CsHf₃ZrN₅ (#160)
functional: r2SCAN+rVV10
net spin moment: 0.00 μ_B/atom

La₂NSe (#166)
functional: r2SCAN meta-GGA
net spin moment: 0.00 μ_B/atom

Y₄MgNi₂In (#38)
functional: r2SCAN meta-GGA
remark: the magnetic order is undecided
net spin moment: 0.00 μ_B/atom

ZnAl₂Te₄ (#31)
functional: DFT (PBEsol)
net spin moment: 0.00 μ_B/atom

CeNiSi (I41md)
functional: r2SCAN meta-GGA
net spin moment: 0.20 μ_B/atom

BaYPd2 (Pmmn)
functional: r2SCAN meta-GGA
net spin moment: 0.00 μ_B/atom

V₃ReRu₄Ge₂ (#166)
functional: r2SCAN meta-GGA
net spin moment: 0.00 μ_B/atom

Sr3YInO6 (R-3c)
functional: r2SCAN meta-GGA
net spin moment: 0.00 μ_B/atom